First-principles data

Within r2SCAN meta-GGA, Sr2Cu2Al [C2/c] is found to have an unscreened free-carrier plasma energy ħω_p of 3.06 eV, a minimum unscreened plasma energy over polarizations of 2.32 eV, a position of the lowest plasmon resonance of 10.04 eV, a plasmonic quality factor −ε_1/ε_2 at 633 nm of 0.64, a solar absorptance of an opaque sample of 35 % and a luminous transmittance of a 10 nm thick film of 36 %.
Within r2SCAN meta-GGA, LaMgAgGe2 [I-4m2] is found to have an unscreened free-carrier plasma energy ħω_p of 3.74 eV, a minimum unscreened plasma energy over polarizations of 3.24 eV, a position of the lowest plasmon resonance of 13.54 eV, a solar absorptance of an opaque sample of 49 %, a luminous transmittance of a 10 nm thick film of 24 % and a spectral width of the indefinite-permittivity range of 0.00 eV.
LaNiAg2 [Cmcm] was studied in r2SCAN meta-GGA, where its unscreened free-carrier plasma energy ħω_p equals 3.60 eV, its minimum unscreened plasma energy over polarizations equals 2.44 eV, its position of the lowest plasmon resonance equals 10.24 eV, its plasmonic quality factor −ε_1/ε_2 at 633 nm equals 0.02, its solar absorptance of an opaque sample equals 42 % and its luminous transmittance of a 10 nm thick film equals 28 %.
Within r2SCAN meta-GGA, Y4In5 [P63/mcm] is found to have an unscreened free-carrier plasma energy ħω_p of 2.71 eV, a minimum unscreened plasma energy over polarizations of 2.33 eV, a position of the lowest plasmon resonance of 12.42 eV, a plasmonic quality factor −ε_1/ε_2 at 633 nm of 0.38, a solar absorptance of an opaque sample of 36 % and a luminous transmittance of a 10 nm thick film of 25 %.
HfMg5Sc4 [P4/mmm, no. 123] was studied in r2SCAN meta-GGA, where its unscreened free-carrier plasma energy ħω_p equals 3.11 eV, its minimum unscreened plasma energy over polarizations equals 2.41 eV, its position of the lowest plasmon resonance equals 12.16 eV, its plasmonic quality factor −ε_1/ε_2 at 633 nm equals 0.12, its solar absorptance of an opaque sample equals 42 % and its luminous transmittance of a 10 nm thick film equals 24 %.
SnGa4Au3Ba2 [P-4m2, no. 115] was studied in r2SCAN meta-GGA, where its unscreened free-carrier plasma energy ħω_p equals 4.28 eV, its minimum unscreened plasma energy over polarizations equals 2.91 eV, its position of the lowest plasmon resonance equals 11.42 eV, its plasmonic quality factor −ε_1/ε_2 at 633 nm equals 0.30, its solar absorptance of an opaque sample equals 38 % and its luminous transmittance of a 10 nm thick film equals 28 %.
Within r2SCAN+rVV10, La2PSe [R-3m] is found to have an unscreened free-carrier plasma energy ħω_p of 4.09 eV, a minimum unscreened plasma energy over polarizations of 3.83 eV, a position of the lowest plasmon resonance of 1.53 eV, a width of the transparent window on the high-energy side of the plasmon of 0.58 eV, a solar absorptance of an opaque sample of 59 % and a luminous transmittance of a 10 nm thick film of 74 %.
Within r2SCAN meta-GGA, Cu2YSi2 [P4/nmm, no. 129] is found to have an unscreened free-carrier plasma energy ħω_p of 4.76 eV, a minimum unscreened plasma energy over polarizations of 4.27 eV, a position of the lowest plasmon resonance of 16.41 eV, a solar absorptance of an opaque sample of 42 %, a luminous transmittance of a 10 nm thick film of 23 % and a spectral width of the indefinite-permittivity range of 0.00 eV.
Within r2SCAN meta-GGA, AlNi2Y [Pmma, no. 51] is found to have an unscreened free-carrier plasma energy ħω_p of 4.12 eV, a minimum unscreened plasma energy over polarizations of 3.66 eV, a position of the lowest plasmon resonance of 13.52 eV, a plasmonic quality factor −ε_1/ε_2 at 633 nm of 0.42, a solar absorptance of an opaque sample of 37 % and a luminous transmittance of a 10 nm thick film of 28 %.
KYCu2Sb2 [P-3m1] was studied in r2SCAN+rVV10, where its unscreened free-carrier plasma energy ħω_p equals 2.21 eV, its minimum unscreened plasma energy over polarizations equals 0.24 eV, its position of the lowest plasmon resonance equals 0.74 eV, its width of the transparent window on the high-energy side of the plasmon equals 0.32 eV, its solar absorptance of an opaque sample equals 61 % and its luminous transmittance of a 10 nm thick film equals 36 %.
Ga2PtIr [P4/mmm, no. 123] was studied in r2SCAN meta-GGA, where its unscreened free-carrier plasma energy ħω_p equals 7.00 eV, its minimum unscreened plasma energy over polarizations equals 5.66 eV, its position of the lowest plasmon resonance equals 18.87 eV, its plasmonic quality factor −ε_1/ε_2 at 633 nm equals 0.08, its solar absorptance of an opaque sample equals 39 % and its luminous transmittance of a 10 nm thick film equals 34 %.
GaZnNb4C2 [P-6m2, no. 187] was studied in r2SCAN meta-GGA, where its unscreened free-carrier plasma energy ħω_p equals 3.31 eV, its minimum unscreened plasma energy over polarizations equals 1.88 eV, its position of the lowest plasmon resonance equals 18.64 eV, its solar absorptance of an opaque sample equals 46 %, its luminous transmittance of a 10 nm thick film equals 27 % and its spectral width of the indefinite-permittivity range equals 0.00 eV.
Within r2SCAN meta-GGA, AgPd2Mg [P4/mmm, no. 123] is found to have an unscreened free-carrier plasma energy ħω_p of 6.30 eV, a minimum unscreened plasma energy over polarizations of 5.99 eV, a plasmonic quality factor −ε_1/ε_2 at 633 nm of 0.24, a solar absorptance of an opaque sample of 37 %, a luminous transmittance of a 10 nm thick film of 26 % and a spectral width of the indefinite-permittivity range of 0.00 eV.
GaNbTi2 [Cmcm, no. 63] was studied in r2SCAN meta-GGA, where its unscreened free-carrier plasma energy ħω_p equals 3.13 eV, its minimum unscreened plasma energy over polarizations equals 3.02 eV, its position of the lowest plasmon resonance equals 18.51 eV, its solar absorptance of an opaque sample equals 41 %, its luminous transmittance of a 10 nm thick film equals 20 % and its spectral width of the indefinite-permittivity range equals 0.00 eV.
Al4Pd6La [P-6m2, no. 187] was studied in r2SCAN meta-GGA, where its unscreened free-carrier plasma energy ħω_p equals 4.04 eV, its minimum unscreened plasma energy over polarizations equals 3.75 eV, its position of the lowest plasmon resonance equals 15.16 eV, its plasmonic quality factor −ε_1/ε_2 at 633 nm equals 0.26, its solar absorptance of an opaque sample equals 40 % and its luminous transmittance of a 10 nm thick film equals 31 %.
Within r2SCAN meta-GGA, Ga3Rh2Li3 [R3m, no. 160] is found to have an unscreened free-carrier plasma energy ħω_p of 5.37 eV, a minimum unscreened plasma energy over polarizations of 3.21 eV, a position of the lowest plasmon resonance of 13.75 eV, a plasmonic quality factor −ε_1/ε_2 at 633 nm of 0.84, a solar absorptance of an opaque sample of 29 % and a luminous transmittance of a 10 nm thick film of 38 %.